PBEsol gives platinum chromium oxide (PtCrO2) (C2/m) a net spin moment of 0.00 μB/atom.
PBE+D3(BJ) gives NbSnPtS6 (Cm) (-2.4% biaxial strain in the (010) plane, other dimensions held) a density of states within about 0.2 eV of the Fermi energy of 0.407 states/eV per atom, a strain-induced change in total energy of 7.910 meV per atom and a half-trace of the in-plane stress tensor (compression negative) of -2.592 GPa.
Measurements on Mg2Ge (Fm-3m) find a smallest direct gap of 1.64 eV. HSE06 predicts that antifluorite magnesium germanide has a theoretical direct gap E_g,dir of 1.832 eV.
PET-MAD-S 1.6 (machine-learned potential) predicts that PbCd4S5 (I4/mmm) (remark: without LO-TO splitting) has a highest phonon wavenumber at q = 0 (without LO–TO splitting) of 285 cm-1.
TPSS predicts that CdSnSi2O6 (C2/c) has a theoretical direct gap E_g,dir of 3.201 eV.
LDA predicts that Ga7P6As (Imm2) (+2% uniaxial strain along [100], other dimensions held) has a hole effective mass (harmonic mean over directions) of 0.159 m_e.
PBE gives ruthenium niobium nitride (Ru3Nb2N5) (R-3m) a density of states within about 0.2 eV of the Fermi energy of 0.682 states/eV per atom.
PET-OMat-S (machine-learned potential) gives hafnium zirconium niobium nitride (HfZr2Nb2N5) (Immm) a mean atomic volume of 11.6 A^3/atom.
PBEsol predicts that Ta3NbO10 (Pm) (+1% biaxial strain in the (001) plane) has an a-axis lattice constant of 3.918 Å, a lattice parameter b of 3.878 Å, a cell length c of 12.87 Å, a density of 6.757 g/cm^3, a ⟨d_NN⟩ of 1.897 Å and a d_min(Ta–first shell) of 1.859 Å.
PBE gives gallium aluminum arsenide (Ga2AlAs3) (Cm) a hole effective mass (harmonic mean over directions) of 0.129 m_e.
Vashishta (force field) gives orthorhombic tridymite (silica) (C2221) (+1.5% biaxial strain in the (001) plane, other dimensions held) a strain-induced change in total energy of 1.329 meV per atom and a half-trace of the in-plane stress tensor (compression negative) of 0.946 GPa.
r²SCAN gives sodium strontium indium phosphide (NaSrIn3P4) (P-43m) (+3% biaxial strain in the (001) plane) a density of 3.751 g/cm^3, a ⟨d_NN⟩ of 2.681 Å, a d_min(Na–first shell) of 2.622 Å, a longest Na–X distance (X = first-shell neighbor) of 2.622 Å and an ε_⊥ (normal to the (001) plane) of -3.047 %.
PET-OMat-S (machine-learned potential) predicts that TlAlSSe (P4/mmm) has a Hill-averaged shear modulus G_H of 15.37 GPa, a Young's modulus (Voigt–Reuss–Hill average) of 41.80 GPa, an elastic tensor component C11 of 95.17 GPa, an elastic tensor component C12 of 46.17 GPa, an elastic tensor component C13 of 36.47 GPa and an elastic tensor component C33 of 50.32 GPa.
r²SCAN gives calcium zinc germanide (CaZn2Ge2) (P4/nmm) a theoretical band-gap energy of 0.00 eV.
LDA gives gallium aluminum phosphide (Ga4AlP5) (R3m) (-2.25% biaxial strain in the (0001) plane) an a-axis lattice constant of 3.736 Å, a cell length c of 47.34 Å, a density of 4.010 g/cm^3, a ⟨d_NN⟩ of 2.308 Å, a d_min(Ga–first shell) of 2.306 Å and a longest Ga–X distance (X = first-shell neighbor) of 2.334 Å.
LDA gives Sn3SiO8 (Cmmm) (Pmmm order with 50% unlike pairs) a theoretical band-gap energy of 0.88 eV.